First-principles data

low-density a-InGaZnO4 (ρ = 4.75 g/cm³), Ga atom (bonded to 4 O; 2.64 Å from the defect) at interstitial H (charge +1; as a hydroxyl; nearest metals Zn at 2.4 Å, Ga at 2.5 Å, Ga at 2.6 Å, In at 2.8 Å and In at 3.0 Å)
functional: HSE06 on r2SCAN geometries
remark: such values missed their lab check; a learned potential made the glass; includes a lasting rearrangement of the glass
⁷¹Ga quadrupole coupling constant (C_Q): -17.4 MHz